DFT results

Q: What does r2SCAN give for RbMnOsO₆ (No. 149)?
A: The mean Bader charge (Rb) is 0.92 e, the mean Bader charge (Mn) is 1.99 e, the mean Bader charge (Os) is 2.73 e and the mean Bader charge (O) is -0.94 e.

Q: What does r²SCAN+U shifted to the HSE06 gap give for K₃Mg₂CoF₉ (No. 164)?
A: The onset of direct absorption at 1 per μm is 7.64 eV, the computed onset above band gap is 2.55 eV, the onset of direct absorption at 10 per μm is 9.13 eV, the direct absorption at 589 nm is 0.00 per μm and the efficiency of an ideal solar cell 0.5 μm thick by direct absorption is 0.0 %.

Q: What does r²SCAN+U give for K2CaCoF6 (P2/m)?
A: The mean Bader charge (K) is 0.90 e, the mean Bader charge (Ca) is 1.65 e, the mean Bader charge (Co) is 1.54 e and the mean Bader charge (F) is -0.83 e.

Q: What does r2SCAN give for ZrTi₃C₂Se₂ (No. 156)?
A: The nearest neighbours (Ti–C) is 2.19 Å, the nearest neighbours (Zr–C) is 2.30 Å and the nearest neighbours (Ti–Se) is 2.63 Å.

Q: What does r2SCAN give for Ag2BiF6 (Pmn21)?
A: The nearest neighbours (Ag–F) is 2.22 Å and the nearest neighbours (Bi–F) is 2.26 Å.

Q: What does GW (G₀W₀@r²SCAN) give for β-chromic arsenate?
A: The computed least direct gap is 3.68 eV, the computed band gap with spin-orbit coupling is 3.65 eV, the distance between the two spins' valence tops is 1.68 eV, the distance between the two spins' conduction bottoms is 0.56 eV, the quasiparticle weight at valence top is 0.72 and the quasiparticle weight at conduction bottom is 0.73.

Task: estimate the r2SCAN result for LaPd₂F₁₁ (No. 140).
Answer: mean electron effective mass 2.10 m_e

Task: estimate the r²SCAN+rVV10 result for SrPaCl₆ (No. 12).
Answer: magnetisation 0.046 T